| crystal | space group | system | method | remark | result |
|---|---|---|---|---|---|
| α-Al2O3 | - | hydrogen–zinc defect pair (H_i–Zn_Al), in its lowest form at each charge | HSEsol | the supercell may bias an open shell's anisotropy; not checked against measurements | biaxial strain coefficient of the formation energy ((001) plane, tensile strain positive) in charge state +2, Fermi energy at the valence-band maximum -132 meV/%; rate of change of the formation energy with uniaxial-stress tensile strain along [100], q = +2, Fermi energy at the valence band edge, lowest value over orientations -65 meV/%; maximum strain derivative of the defect formation energy over orientations, uniaxial tension along [100], charge state +2, Fermi level at the VBM -37 meV/% |
| hafnium zirconium oxide HfZrO4 | Pc, monoclinic | vacancy–tantalum defect pair (Va_Zr–Ta_Hf), an ordered alloy, in its lowest form at each charge | HSE06 | the supercell may bias an open shell's anisotropy; not checked against measurements | biaxial strain coefficient of the formation energy ((001) plane, tensile strain positive) in charge state -4, Fermi energy at the valence-band maximum -99 meV/%; strain sensitivity of the charged-state formation energy at the VBM, q = -4, uniaxial tensile stress along [100], signed per unit tensile strain 58 meV/% |